formula, space group, theory, remark, enthalpy of mixing ΔH_mix from the P4/mmm end members MgSc2In and CdSc2In [meV/atom]
Mg2CdSc6In3, C2/m, r2SCAN, doubtful: the cell and its end members may not have kept one structure, 5.466